DFT results

Q: What does RPBE give for Ta at the coincidence interface of Mo(110) with Ta-terminated WC-type TaN(0001) (one solute atom per 1.05 nm², with TaN strained 1.4% and -0.7% to fit a 15:14 surface-cell match at 0.4° rotation) (remark: not checked against measurements; an idealized interface, with no sites tried inside the TaN)?
A: The segregation energy at the most stable site, relative to a substitutional site in bulk Mo (negative = favorable segregation) is 0.05 eV.

Task: estimate the r2SCAN result for In at the coincidence interface of Mo(001) with TiN(001) (substituting for Mo 1.8 Å from the interface plane, one solute atom per 0.79 nm², matched at 8:9 surface cells, rotated by 45°, TiN strained by -0.7% and -0.7%) (remark: not checked against measurements; an idealized interface, with no sites tried inside the TiN).
Answer: E_seg relative to a substitutional site in bulk Mo (negative if bound) -1.37 eV

Task: estimate the r2SCAN result for Zn at the Σ13 symmetric tilt grain boundary of bcc Mo with boundary plane (510) and tilt axis [001] (one Mo atom replaced by solute per 0.76 nm² of GB, 3.0 Å from the boundary plane) (remark: this method missed its lab check).
Answer: E_seg relative to a substitutional site in bulk Mo (negative if bound) -0.08 eV

Q: What does RPBE give for Co at the Mo(110)/β-Si3N4(0001) coincidence interface (one solute atom per 1.05 nm², with Si3N4 strained 3.6% and 1.5% to fit a 15:2 surface-cell match at 19.5° rotation) (remark: not checked against measurements; an idealized interface, with no sites tried inside the Si3N4)?
A: The segregation energy at the most stable site, relative to a substitutional site in bulk Mo (negative = favorable segregation) is -1.36 eV.

Task: estimate the r2SCAN result for Ta solute atom at a CSL interface of Mo(110) and Ru(0001) (substituting on the most compressed Mo site, one solute atom per 1.05 nm², matched at 15:16 surface cells, rotated by 24.7°, Ru strained by 3% and 0.9%) (remark: not checked against measurements; an idealized interface, with no sites tried inside the Ru).
Answer: E_seg relative to a substitutional site in bulk Mo (negative if bound) 0.03 eV

Task: estimate the r2SCAN result for manganese at the coincidence boundary joining the (110) planes of molybdenum and body-centred cubic tantalum (substituting on the most open Mo site, one solute atom per 0.63 nm², matched at 9:8 surface cells, rotated by 19.5°, Ta strained by 1.1% and 1.1%) (remark: not checked against measurements; an idealized interface, with no sites tried inside the Ta; an atom of the conductor has entered the other material).
Answer: E_seg relative to a substitutional site in bulk Mo (negative if bound) -0.21 eV

Q: What does r2SCAN give for Re segregant at the Al-terminated Mo(110)/α-Al2O3(0001) coincidence interface (one solute atom per 0.77 nm², with Al2O3 strained 2.4% and -3.9% to fit a 11:4 surface-cell match at 7.1° rotation) (remark: not checked against measurements; an idealized interface, with no sites tried inside the Al2O3; the cell's two interfaces act on each other across the thin layer)?
A: The segregation energy at the most stable site, relative to a substitutional site in bulk Mo (negative = favorable segregation) is -0.34 eV.

Task: estimate the r2SCAN result for interfacial W at coincident Mo(110)/3C-SiC(111) (Si-terminated) (one solute atom per 0.84 nm², with SiC strained 2.3% and 0.2% to fit a 6:5 surface-cell match at 19.5° rotation) (remark: not checked against measurements; an idealized interface, with no sites tried inside the SiC).
Answer: segregation energy at the most stable site, relative to a substitutional site in bulk Mo (negative = favorable segregation) 0.00 eV

Q: What does r2SCAN give for Al segregant at the O-terminated Mo(110)/SiO2(0001) coincidence interface (SiO2 as α-quartz) (most compressed Mo site, solute density 1/1.19 nm⁻², coincidence cell 17:6, twist 4.7°, ε(SiO2) = -0.9%, -4.3%) (remark: not checked against measurements; an idealized interface, with no sites tried inside the SiO2; the partner has distorted)?
A: The E_seg relative to a substitutional site in bulk Mo (negative if bound) is -0.08 eV.